We ran SG4 on CuAl7 [Fm-3m, no. 225] and found that its density of states within about 0.4 eV of the Fermi level is 0.373 states/eV per atom.

We ran r2SCAN+rVV10 on Ag4Cu(001) surface [C2/c, no. 15] (4.6 Å thick film) and found that its calculated band gap is 0.00 eV.